Simulation summary

Compound & Theory & Remark & Surface-diffusion hop rate per path, lowest-barrier direction, 25 °C [s⁻¹] & Surface-diffusion hop rate per path, lowest-barrier direction, 100 °C [s⁻¹] & Surface-diffusion hop rate per path, lowest-barrier direction, 250 °C [s⁻¹] & Surface-diffusion hop rate per path, lowest-barrier direction, 400 °C [s⁻¹] \\
\hline
single Ru adatom on Ru(0001) with 25% of the surface-layer atoms replaced by Zn & transition-state theory on PBEsol & not checked against measurements; the added element's arrangement is assumed & 1.4e-11 & 7.2e-07 & 0.16 & 150 \\
phosphorus adatom on copper (100) & transition-state theory on RPBE with r2SCAN+rVV10's prefactor & the same calculation in r2SCAN+rVV10 missed its lab check on barriers & 5.7e-06 & 0.024 & 330 & 65000 \\